DFT results

tetragonal FePt(001)/tetragonal CaMoO4(001)
functional: r²SCAN+rVV10 with HSE06 band edges
remark: this method failed a lab check: a barrier's change between two metals on one substrate
electron barrier: 0.73 eV
hole barrier: 4.09 eV

La(001) deposited on anti-CdI2-structured Ta2C(0001)
functional: r²SCAN+rVV10
work of separation: 2.74 J/m²
work of adhesion (at most twice the metal's surface energy): 1.68 J/m²
contact angle: 0 degrees
spacing: 2.68 Å